- L10 PdZn: RPBE (remark: not checked against measurements) ρ₀λ product along a (constant mean free path approximation) 15.3 ×10⁻¹⁶ Ω m², ρλ along the c axis at constant λ 7.63 ×10⁻¹⁶ Ω m², direction-averaged ρ₀λ product (constant mean free path approximation) 11.5 ×10⁻¹⁶ Ω m²
- glassy HfO₂, reaction Hf-O + H2O → Hf-OH + H-O of one molecule with one Hf-O bond, single 2.08 Å bond picked for low TS energy, attacked Hf 6-fold coordinated by O, leaving O 3-fold coordinated by Hf with its other bonds at 106° and 147° to this one: PBE0-D3(BJ) on r2SCAN+rVV10 geometries (remark: a learned potential made the glass; the attacked bond doesn't fully break) calculated HOMO–LUMO gap of the transition-state cell at Γ 6.52 eV, calculated HOMO–LUMO gap of the product cell at Γ 6.50 eV
- slab model of the orthorhombic Pca21 ZrO₂ (001) surface (free-standing, 6 cation layers), polar axis c, with 1 × (O added as a peroxide) on each face per 27 Å² cell, faces named by its polarization as cut: r2SCAN+rVV10 (remark: not checked against measurements; the film left that phase as it relaxed, and what it became depends on the search) mean cation–anion bond length in cation layer 1 (numbered from the positively polarized face) 2.118 angstrom, mean cation–anion bond length in cation layer 2 (numbered from the positively polarized face) 2.133 angstrom, mean cation–anion bond length in cation layer 3 (numbered from the positively polarized face) 2.136 angstrom, mean cation–anion bond length in cation layer 4 (numbered from the positively polarized face) 2.136 angstrom, mean cation–anion bond length in cation layer 5 (numbered from the positively polarized face) 2.134 angstrom, mean cation–anion bond length in cation layer 6 (numbered from the positively polarized face) 2.120 angstrom
- lone Mn adatom on stepped Cu(111) at the B step (triangular microfacet): transition-state theory on RPBE with r2SCAN+rVV10's prefactor (remark: the same calculation in r2SCAN+rVV10 missed its lab check on barriers) downhill hop rate across the step edge, per path, 25 °C 37000 s⁻¹, downhill hop rate across the step edge, per path, 100 °C 1.3e+06 s⁻¹, downhill hop rate across the step edge, per path, 250 °C 7.7e+07 s⁻¹, downhill hop rate across the step edge, per path, 400 °C 7.3e+08 s⁻¹
- the gas-phase ion-pair formation e⁻ + SnHMe → SnMe⁺ + H⁻ + e⁻: r2SCAN-D4//ωB97X-D3(BJ) (remark: not checked against measurements) thermodynamic energy threshold E_thr at 0 K 8.72 eV
- the aqueous conversion of [Co(C2H3O2)(H2O)5]⁺ (octahedral, quartet, ligand bound by 1 carboxyl O) to [Co(C2H3O2)(H2O)3]⁺ (trigonal bipyramidal, quartet, ligand bound by 2 carboxyl O), balanced by liquid water; ligand, in any protonation state: acetate: r2SCAN-D4/SMD//B3LYP-D4 with no outer waters (remark: not checked against measurements) standard Gibbs energy change at 25 °C 19.4 kJ mol⁻¹
- the reaction HCN* → CN* + H* on Si-terminated Mo3Si(110): rev-vdW-DF2 (remark: not checked against measurements) reaction energy relative to isolated adsorbed species, without coadsorbate interactions 0.75 eV
- CH₂CO + O → CHCO + OH reaction with all species adsorbed on Mo(110): RPBE//rev-vdW-DF2 (remark: not checked against measurements) reaction energy relative to isolated adsorbed species, without coadsorbate interactions 0.51 eV
- polar orthorhombic (Pca21) ZrO2 with Ga on 12.5% of the cation sites and F on 6.25% of the anion sites, stress-free, one quasi-random Zr28Ga4O60F4 cell: DFT-PBEsol (remark: not checked against measurements; uncertain, as one strain is very soft) bulk modulus (Voigt–Reuss–Hill average) 179 GPa, VRH shear modulus 78 GPa
- gaseous ZrCl2Br2, name: dibromodichlorozirconium: CCSD(T)//ωB97X-D3(BJ) (remark: not checked against measurements) IE_ad 10.56 eV, vertical electron affinity 1.15 eV, electron affinity (adiabatic) 1.68 eV, negative-ion vertical detachment energy 2.16 eV
- TaHCp adsorbed on Si-terminated TaSi2(10-12): optB88-vdW//rev-vdW-DF2 (remark: the same calculation in rev-vdW-DF2 missed its lab check) formation energy relative to Ta(s), CH₄(g) and H₂(g) 3.20 eV
- Si (elemental silicon), gold–hydrogen defect pair (Au_Si–Hᵢ), overall spin moment 2 μB when the defect charge is 0, 1 μB when it is -1: DFT-HSE06 (remark: the spin is unsure; one vibration describes it poorly; such values missed their lab check) Huang–Rhys factor in charge state 0, starting from the geometry of charge state -1 8.3, effective phonon energy ħΩ in charge state 0, along the 0/-1 configuration coordinate 23 meV, Huang–Rhys factor in charge state -1, starting from the geometry of charge state 0 11, effective phonon energy ħΩ in charge state -1, along the 0/-1 configuration coordinate 16 meV, emission FWHM at 0 K for electron capture in charge state 0 0.06 eV, spectral width of the emission at T = 0 K (h⁺ capture, initial q = -1) 0.07 eV
- bare wurtzite ZnO(10-10), ordered monolayer of the thiol C12H26S (R-SH → RS* + H*, R = dodecyl, H* on a surface anion), 4.47 molecules per nm², 3 per cell: rev-vdW-DF2 (remark: this kind of calculation missed its lab check) monolayer height, measured from the uncoated surface's highest atom to the molecules' highest atom with H omitted 13.8 angstrom
- bare anatase TiO2(101), ordered monolayer of the thiol C6H6S (R-SH → RS* + H*, R = phenyl, H* on a surface anion), 3.45 molecules per nm², 2 per cell: rev-vdW-DF2 (remark: not checked against measurements) reaction energy per molecule relative to the uncoated surface and gas-phase molecules (negative = favorable) -0.96 eV, grafting energy per unit area from the vapour onto the ungrafted surface (negative = favourable) -3.3 eV/nm²
- gaseous CH3OO, name: methylperoxyl radical: r2SCAN-D4//ωB97X-D3(BJ) (remark: not checked against measurements) ionization energy without geometry relaxation 10.36 eV, vertical electron affinity 0.41 eV, negative-ion vertical detachment energy 1.23 eV
- amorphous InGaZnO4, O atom (bonded to 1 In, 1 Ga and 2 Zn; 3.00 Å from the defect) at interstitial H (charge +1; as a hydroxyl; nearest metals Zn at 2.3 Å, Zn at 2.3 Å, Zn at 2.6 Å, Zn at 2.6 Å and In at 2.8 Å): DFT-r2SCAN (remark: not checked against measurements; a learned potential made the glass; without the cell's charged background, about 0.2 eV higher per unit of positive charge; with the core hole its sign may differ) initial-state O 1s core-level binding energy shift relative to the O average in the defect-free film -0.19 eV, initial-state contribution to the O 1s binding energy shift, referenced to the same atom with no defect present 0.31 eV
- rock salt GaN with Mg on 33.3% of the cation sites and Ta on 16.7% of the cation sites, stress-free, one quasi-random Ga24Mg16Ta8N48 cell: DFT-r2SCAN (remark: the same calculation in HSE06 missed its lab check) calculated VBM–CBM gap (counting any defect levels) 1.93 eV
- substitutional In impurity at a lattice site 1.2 Å beneath the (110) surface of Rh: rev-vdW-DF2 signed vertical distance of In above the clean slab's top atoms -0.97 angstrom, off-site displacement of In 0.23 angstrom, shortest d(In–Rh) 2.68 angstrom, Bader charge of the indium atom 0.70 e, maximum relaxation distance of any host atom 0.17 angstrom
- polar orthorhombic HfO₂ (space group 29) with cation-site Sr at 3.12% and compensating O vacancies on 1.56% of the O sublattice, film orientation (001), biaxial strain -1%, one Hf₃₁SrO₆₃ SQS, switching path: uniform, via tetragonal: DFT-PBEsol (remark: the same calculation in r2SCAN+rVV10 missed its lab check; the tetragonal structure is distorted; real films switch at far lower fields) intrinsic coercive field from the maximum slope of the switching path, forward 17.2 MV/cm, intrinsic coercive field from the maximum slope of the switching path, backward 12.2 MV/cm
- pristine NiAl(110), surface Ni atom (bonded to 6 Al and 4 Ni, and to Ti of the adsorbate; 0.1 Å below the adsorbate-free surface's top heavy atom) beside intact adsorbed TiI4, adsorbate coverage of 1.08 per nm²: RPBE ΔSCF on r2SCAN+rVV10 geometries (remark: its lab check passed, but had no case like this; at best metastable, as a reacted form is lower) Ni 2p3/2 binding energy (referenced to the Fermi level, calibrated to one measured line) 853.34 eV, E_B(Ni 2p3/2) − E_B(substrate Ni 2p3/2) 0.46 eV
- Ru(0001)-supported Mo5 cluster, lowest-lying isomer found, unreacted with the support: RPBE (remark: the same calculation in r2SCAN+rVV10 missed its lab check) island binding energy per atom with respect to well-separated adatoms (> 0 if bound) 0.07 eV, detachment energy of one atom to an isolated adatom 0.30 eV, E/atom above the bulk metal 0.79 eV, binding energy per atom relative to free atoms (positive = bound) 4.86 eV, splitting energy into 3-atom + 2-atom adsorbed clusters 0.50 eV
- TaN (tantalum(III) nitride) (space group P6̄m2), silver-for-nitrogen substitution: RPBE on r2SCAN geometries (remark: not checked against measurements; may not be converged with the cell's size) defect formation energy of dissolved Ag, chemical potentials set by bulk Ag and N₂ 11.56 eV
- As4 Mo5 (space group I4/m), DFT-r2SCAN optimised crystal structure: PBEsol + Boltzmann transport with a constant mean free path (remark: the same calculation in r2SCAN missed its lab check; so anisotropic that a polycrystal's value can lie far from the mean) effective carrier density derived from the magnitude of the averaged Hall coefficient at 295 K 13.3 ×10²² cm⁻³, μ_H/λ at 295 K (mean free path λ in nm) 0.253 cm²/(V s)
- amorphous SiO₂ with one OH group per six Si atoms (Si₃₆O₇₅H₆ model), reaction Si-O + H2O → Si-OH + H-O of one molecule with one Si-O bond, with the unreacted molecule near a typical 1.61 Å bond between the Si to be attacked (4 O neighbors) and the leaving O (2 Si neighbors, bond angle 171°): r2SCAN+rVV10 (remark: the glass is a bond-switching model) Si(attacked)–O(leaving) distance 1.62 angstrom, Si–O_mol distance at the attacked Si 3.02 angstrom, distance of the transferred hydrogen atom from the molecule's oxygen atom 0.97 angstrom, distance d(O–H) between the leaving and transferred atoms 2.19 angstrom